Computed values

With MACE-MPA-0 (machine-learned potential), we obtain for CdIn2GeSb4 (I-42m) (remark: without LO-TO splitting) a highest Γ-point phonon frequency of 193 cm⁻¹. With SevenNet-l3i5 (machine-learned potential), we obtain for rhombohedral ZrLaO2 (No. 166) (remark: without LO-TO splitting) a highest Γ-point phonon frequency of 404 cm⁻¹. Calculations on hexagonal Bi2FeTa6 (No. 189) with r2SCAN meta-GGA (remark: without LO-TO splitting) yield a highest Γ-point phonon frequency of 242 cm⁻¹. With PET-OMAD-S (machine-learned potential), we obtain for rhombohedral Be2CdS2Se (No. 160) (remark: without LO-TO splitting) a highest Γ-point phonon frequency of 591 cm⁻¹. With DFT (PBEsol), we obtain for rhombohedral MgGaInO4 (No. 160) (remark: without LO-TO splitting) a highest Γ-point phonon frequency of 646 cm⁻¹. With SevenNet-0+D3(BJ) (machine-learned potential), we obtain for triclinic Al3ScP4S12Se4 (No. 1) (remark: without LO-TO splitting) a highest Γ-point phonon frequency of 530 cm⁻¹. With DFT (PBEsol), we obtain for Ir8Ni (I4/mmm) (remark: without LO-TO splitting) a highest Γ-point phonon frequency of 204 cm⁻¹. Calculations on trigonal AlNiCu (No. 156) with PET-OMat-S (machine-learned potential) (remark: without LO-TO splitting) yield a highest Γ-point phonon frequency of 375 cm⁻¹. With MACE-MPA-0 (machine-learned potential), we obtain for monoclinic In2Ag2Au7 (No. 12) (remark: without LO-TO splitting) a highest Γ-point phonon frequency of 160 cm⁻¹. With DFT (PBEsol), we obtain for cubic HgFe4Ta (No. 216) (remark: without LO-TO splitting) a highest Γ-point phonon frequency of 349 cm⁻¹. With PET-OMat-S (machine-learned potential), we obtain for tetragonal Bi2CdSn2 (No. 139) (remark: without LO-TO splitting) a highest Γ-point phonon frequency of 157 cm⁻¹. With DFT (PBEsol), we obtain for tetragonal AlInIr6 (No. 123) (remark: without LO-TO splitting) a highest Γ-point phonon frequency of 284 cm⁻¹. With DFT (PBEsol), we obtain for hexagonal In4SiC4 (No. 186) (remark: without LO-TO splitting) a highest Γ-point phonon frequency of 747 cm⁻¹. With PET-OMat-S (machine-learned potential), we obtain for tetragonal RbCs2SbF6 (No. 87) (remark: without LO-TO splitting) a highest Γ-point phonon frequency of 417 cm⁻¹. With MACE-MPA-0 (machine-learned potential), we obtain for tetragonal Pd4Rh5 (No. 139) (remark: without LO-TO splitting) a highest Γ-point phonon frequency of 188 cm⁻¹. With PET-MAD-S 1.6+D3(BJ) (machine-learned potential), we obtain for orthorhombic Pd2KCs3H4 (No. 38) (remark: without LO-TO splitting) a highest Γ-point phonon frequency of 1646 cm⁻¹. With PET-OMAD-S (machine-learned potential), we obtain for hexagonal SiSn (No. 186) (under biaxial strain of +2% in the (0001) plane) (remark: without LO-TO splitting) a highest Γ-point phonon frequency of 329 cm⁻¹. With PET-MAD-S 1.6 (machine-learned potential), we obtain for CaSr2RhO5 (Immm) (remark: without LO-TO splitting) a highest Γ-point phonon frequency of 791 cm⁻¹. Calculations on rhombohedral AlSc3Cd2O8 (No. 166) with SevenNet-l3i5 (machine-learned potential) (remark: without LO-TO splitting) yield a highest Γ-point phonon frequency of 628 cm⁻¹. Calculations on cubic InCuNi2 (No. 225) with DFT (PBEsol) (remark: without LO-TO splitting) yield a highest Γ-point phonon frequency of 236 cm⁻¹. Calculations on tetragonal PtS (No. 131) (under biaxial strain of +1.5% in the (001) plane) with WC (remark: without LO-TO splitting) yield a highest Γ-point phonon frequency of 469 cm⁻¹. With DFT-LDA, we obtain for trigonal BiInRbH (No. 156) (remark: without LO-TO splitting) a highest Γ-point phonon frequency of 1407 cm⁻¹. Calculations on BaScLiTe3 (P21/m) with PET-MAD-S 1.6+D3(BJ) (machine-learned potential) (remark: without LO-TO splitting) yield a highest Γ-point phonon frequency of 365 cm⁻¹. Calculations on orthorhombic Co2TiB4 (No. 71) with PET-OMat-S (machine-learned potential) (remark: without LO-TO splitting) yield a highest Γ-point phonon frequency of 793 cm⁻¹.